First-principles data

r2SCAN molecular dynamics run on hydroxylated monoclinic HfO2(001), with 7.6 bridging OH per nm², then modified (OH replaced by F: 5.7 per nm²), recoil ejection of Hf from the surface, kick along the outward normal to the Hf atom, which has 4 Hf-O and 2 Hf-F bonds to the surface and lies 1.16 Å below the highest atom, 1.06 nm² cell at 0 K, one trajectory after a recoil of 21.52 eV, the departing fragment being the kicked atoms with any ligands that hung on them, less any that have broken away (remark: may be off, as the trajectory didn't conserve energy well) finished: Δz_frag at t = 11.8 fs = 0.56 Å, Δz_frag at t = 22.3 fs = 1.01 Å, Δz_frag at t = 35.8 fs = 1.54 Å, Δz_frag at t = 49.3 fs = 2.02 Å, Δz_frag at t = 65.8 fs = 2.54 Å, Δz_frag at t = 85.3 fs = 3.02 Å
r2SCAN molecular dynamics run on I-modified (100) Si (2×1 reconstruction, starting termination of one H per dimer atom, 6.8 I-for-H substitutions per nm²), recoil ejection of SiI from the surface, kick along the outward normal to the group SiI as a whole, which has 3 Si-Si bonds to the surface and whose Si lies 2.45 Å below the highest atom, 1.18 nm² cell at 0 K, one trajectory after a recoil of 27.43 eV, the departing fragment being the kicked atoms with any ligands that hung on them, less any that have broken away finished: Δz_frag at t = 67.3 fs = 3.56 Å, Δz_frag at t = 77.73 fs = 4.07 Å, Δz_frag at t = 88.36 fs = 4.58 Å, Δz_frag at t = 134.21 fs = 5.04 Å, Δz_frag at t = 147.35 fs = 5.54 Å